Calculated properties

Q: What does HSE06 give for Tc on Ge's site in rutile GeO2 [P42/mnm] (net spin 1 μB at charge +2 and 2 μB at charge +1)?
A: The (+2/+1) level relative to the valence band maximum is 0.57 eV and the (+2/+1) level's depth below the conduction band minimum is 3.20 eV.

Q: What does DD-r²SCAN give for Sc(Ti) in anatase titanium dioxide [I4_1/amd, tetragonal] (total magnetic moment 0 μB for q = +1 and 1 μB for q = 0) (remark: the same atoms are lower as another defect; the spin is unsure; may be a broken-symmetry spin state; the host itself traps this carrier about as well)?
A: The (+1/0) level relative to the valence band maximum is 0.89 eV and the (+1/0) level's depth below the conduction band minimum is 3.08 eV.

Task: estimate the HSE06 result for a Sc(Si)-C(Si) pair in 4H-silicon carbide (ground-state structure at each charge state q) (remark: its two charges lie on unlike sites or axes; not checked against measurements).
Answer: (+1/0) level relative to the valence band maximum 0.25 eV, pressure dependence of the (+1/0) level above E_V, d(E_T − E_V)/dP 29 meV/GPa and pressure coefficient of E_C − ε(+1/0) -27 meV/GPa

Task: estimate the r2SCAN result for a V(O)-Ga(Al) pair in alpha-alumina [R-3c, rhombohedral] (spin magnetic moments of 0 and 1 μB in charge states +2 and +1, respectively, metastable in charge state +1) (remark: one charge is never the lowest (negative U); this method missed its lab check).
Answer: (+2/+1) level relative to the valence band maximum 2.62 eV and (+2/+1) level's depth below the conduction band minimum 4.54 eV

Task: estimate the HSE06 result for Sr(In) in rhombohedral indium gallium zinc oxide (ZnInGaO4) [R3m, rhombohedral] (remark: the host's gap may be too narrow; not checked against measurements).
Answer: (+1/−1) level relative to the valence band maximum 0.60 eV and (+1/−1) level's depth below the conduction band minimum 2.46 eV

Q: What does r2SCAN give for interstitial W in monoclinic HfO2 [P21/c] (net spin 1 μB at charge +5 and 0 μB at charge +4) (remark: the spin is unsure; an unsure charge correction; this method missed its lab check)?
A: The (+5/+4) level relative to the valence band maximum is 1.23 eV and the (+5/+4) level's depth below the conduction band minimum is 3.36 eV.

Task: estimate the DD-r²SCAN result for a H(i)-O(N) pair in β-silicon nitride [P6_3/m, hexagonal] (N site, CN = 3 (Si), d_avg = 1.73 Å, M = 1 μB (q = -1), 0 μB (q = -2), metastable at q = -2) (remark: one charge is never the lowest (negative U); the pair isn't bound at some charges).
Answer: (−1/−2) level relative to the valence band maximum 6.08 eV and (−1/−2) level's depth below the conduction band minimum 0.87 eV

Q: What does DD-RSH-CAM give for Se(O) in HZO (HfZrO4) [Cmmm, orthorhombic] (4j site coordinated to 2 Hf and 1 Zr atoms, average bond length 2.10 Å)?
A: The (+4/0) level relative to the valence band maximum is 2.93 eV and the (+4/0) level's depth below the conduction band minimum is 3.59 eV.

Task: estimate the HISS result for a V(In)-Ti(In) pair in cubic indium oxide (first In site 6-coordinate by O, mean 2.18 Å, second In site 6-coordinate by O, mean 2.19 Å, spin-only moments 1 μB (charge -1) and 0 μB (charge -2), charge -1 in a higher-lying local minimum) (remark: one charge is never the lowest (negative U); this method missed its lab check).
Answer: (−1/−2) level relative to the valence band maximum 1.99 eV and (−1/−2) level's depth below the conduction band minimum 1.55 eV

Q: What does PBEsol on r²SCAN geometries give for Rh interstitial in a-Ga2O3 (averaged over cells with only the lowest-energy site of each counted) (remark: not checked against measurements; a learned potential made the glass; charge or spin leaves the guest in some cells; this method may prefer other sites; inside a band)?
A: The (+1/0) level relative to the valence band maximum is 2.05 eV and the (0/−1) level relative to the valence band maximum is 2.08 eV.

Q: What does HSE06 give for Co on Mo's site beside O on S's site in free-standing monolayer 2H-MoS2 (remark: such values missed their lab check)?
A: The (−1/−2) level relative to the valence band maximum is 2.33 eV, the (−1/−2) level's depth below the conduction band minimum is -0.11 eV and the ε(-1/-2) − E_vac is -4.04 eV.

Task: estimate the DD-r²SCAN result for Be on Al's site next to a vacancy of As in zinc-blende AlAs [F-43m] (in its lowest form at each charge) (remark: not checked against measurements).
Answer: (0/−1) level relative to the valence band maximum 1.82 eV, pressure dependence of the (0/-1) level above E_V, d(E_T − E_V)/dP -21 meV/GPa and pressure coefficient of E_C − ε(0/-1) 3 meV/GPa